Computed values

Formula	Symmetry	Functional	Result
InGa4N2As3	R3m	PET-OMat-S (machine-learned potential)	elastic constant C44 27.19 GPa; Poisson's ratio (Hill average) 0.336; Vickers hardness (empirical estimate) 3.903 GPa; longitudinal speed of sound in a polycrystal 4.378 km/s; transverse speed of sound in a polycrystal 2.176 km/s; elastic Debye temperature 269.4 K
C20H16	P-1	HSE06+D3	longest distance from C to its first shell of neighbours 1.502 Å
Ba2Pt3CuSn4	P-4m2, tetragonal	r2SCAN-L	density of states within about 0.2 eV of the Fermi level 0.503 states/eV per atom
FePd2PtNi4	P2/m, monoclinic	EAM (force field)	volume 12.4 Å³ per atom